DFT results

GGA-PBEsol predicts that ZrIrCu(100) surface (Cmcm) (8.4-Å-thick slab) has a work function of 4.5 eV.
r²SCAN gives the (11-20) surface of Zr2AlN (R-3m) (6.4 Å film) a work function of 3.0 eV.
r²SCAN gives Co3Al2B2(100) surface (Cmmm) (4.4-Å-thick slab) (remark: doubtful: the cell's symmetry or starting geometry may have kept it from a lower structure) a work function of 4.7 eV.
HSE gives a (100)-oriented film of CaZn2GaAl (approximately 10 Å in thickness, {100}-oriented in the parent tetragonal frame, cadmium in place of the outermost aluminum) a work function of 3.9 eV.
HSE predicts that Pt5Pd3(110) surface (P4/mmm) (5.9-Å-thick slab) has a work function of 5.5 eV.
r²SCAN predicts that SrSc2In3(101) surface (P4/mmm) (3.5-Å-thick slab) has a work function of 3.4 eV.
TM predicts that Pd2AsSe(001) surface (P2_1/c) (8.5-Å-thick slab) has a work function of 5.0 eV.
r²SCAN gives Sr4Sn2Bi5(001) surface (P2/m) (9.9-Å-thick slab) a work function of 3.7 eV.
r²SCAN+SOC gives Pd3In(311) surface (Pm-3m) (3.6-Å-thick slab) a work function of 4.6 eV.
r²SCAN predicts that MnCo4Ga5(110) surface (P4/mmm) (7.9-Å-thick slab) has a work function of 4.6 eV.
HSE12 predicts that Sn2MnTe4(100) surface (C2/m) (13.5-Å-thick slab) (remark: doubtful: this k-mesh is coarse for a metal) has a work function of 4.7 eV.
DFT-LDA gives CaNi2Ga(10-10) surface (P6_3/mmc) (10.6-Å-thick slab) a work function of 3.2 eV.
GGA-PBEsol gives Hf2ZrC2N(11-20) surface (P3m1) (8.1-Å-thick slab) a work function of 3.4 eV.
r²SCAN+D3(BJ)-ATM predicts that AgCu3(11-20) surface (R-3m) (6.6-Å-thick slab) has a work function of 4.3 eV.
HSE12s gives Sc5RhAu4(110) surface (P4/mmm) (9.4-Å-thick slab) a work function of 3.7 eV.
r²SCAN gives Pd4AuSn(100) surface (C2/m) (12.5-Å-thick slab) a work function of 4.4 eV.
GGA-PBEsol gives a (100)-oriented film of Pt3Ni (thickness ≈ 8 Å, Co substituted for the outermost Ni) a work function of 5.5 eV.
r²SCAN+SOC predicts that VMoC(11-20) surface (P3m1) (4.4-Å-thick slab) has a work function of 3.9 eV.
GGA-PBEsol predicts that GaAlP2(0001) surface (R-3m) (12.9-Å-thick slab) has a work function of 4.5 eV.
r²SCAN+SOC predicts that V2MoPd(110) surface (P4/mmm) (8.7-Å-thick slab) has a work function of 4.6 eV.
r²SCAN gives the (100) surface of CoNiInSb (P21) (19.4 Å film) a work function of 4.4 eV.
r²SCAN gives the (100) surface of Li2HgHF6 (C2/m) (5.6 Å film) a work function of 8.0 eV.
r²SCAN predicts that a (10-11) film of MgZr2 (about 14 Å thick) has a work function of 3.7 eV.
GGA-PBEsol gives a (110)-oriented film of CrAl (thickness ≈ 11 Å, Zn substituted for the outermost Al) (remark: doubtful) a work function of 4.2 eV.